DFT results

| Formula | Symmetry | System | Theory | Remark | P 2p XPS chemical shift relative to the defect-free host [eV] | Initial-state contribution to the P 2p core-level shift relative to the perfect crystal [eV] | Final-state contribution to the P 2p core-level shift relative to the perfect crystal [eV] |
|---|---|---|---|---|---|---|---|
| zinc-blende GaP | F-43m | Si on Ga's site, charge +1, atom: P with 1 Si at 2.28 Å and 3 Ga at 2.40 Å, 2.3 Å from the defect | r2SCAN ΔSCF | such values missed their lab check, which had only other elements | 0.70 | 0.69 | 0.01 |